Simulation summary

Ba2Ge3SiO10 (#4); a calculation of effective masses (r2SCAN on HSE06's structure, without spin-orbit coupling); effective electron mass m_n* in the direction of lowest mass: 0.49 m_e; electron effective mass in the heaviest direction: 0.53 m_e; electron DOS mass: 0.49 m_e; vertical energy gap from the conduction band edge to the next band up: 0.85 eV; smallest splitting between the lowest and next conduction bands near the conduction band minimum: 0.59 eV; abs(E_c↑ − E_c↓): 0.00 eV
Ag31Pb2Cu16O64P15 (#1); DFT-r2SCAN; effective electron mass m_n* in the direction of lowest mass: 2.56 m_e; vertical energy gap from the conduction band edge to the next band up: 0.11 eV; smallest splitting between the lowest and next conduction bands near the conduction band minimum: 0.08 eV; abs(E_c↑ − E_c↓): 0.00 eV; minimum eigenvalue of the hole effective-mass tensor: 4.59 m_e; energy separation between the highest and second-highest valence bands at the VBM k-point: 0.11 eV
V3CoMg4P16O48 (#2); r2SCAN+U (remark: or more); effective electron mass m_n* in the direction of lowest mass: 50.00 m_e; electron effective mass in the heaviest direction: 50 m_e; effective hole mass m_h* along the direction of largest mass: 50 m_e; abs(E_v↑ − E_v↓): 3 eV
Tl4Sr8AlNb10ReO40 (P4/m); DFT-r2SCAN; effective electron mass m_n* in the direction of lowest mass: 0.94 m_e; vertical energy gap from the conduction band edge to the next band up: 0.72 eV; smallest splitting between the lowest and next conduction bands near the conduction band minimum: 0.61 eV; abs(E_c↑ − E_c↓): 0.00 eV; minimum eigenvalue of the hole effective-mass tensor: 5.18 m_e; energy separation between the highest and second-highest valence bands at the VBM k-point: 0.00 eV